Simulation summary

Q: What does r2SCAN give for AmPt₆B₂ (americium platinum boride) (P6/mmm, #191)?
A: The electronic DOS at the Fermi energy is 0.57 per eV per atom.

Q: What does r2SCAN give for the Sc-Co-Cu compound Sc₅CoCu₄ (P4/mmm, #123)?
A: The electronic DOS at the Fermi energy is 0.62 per eV per atom.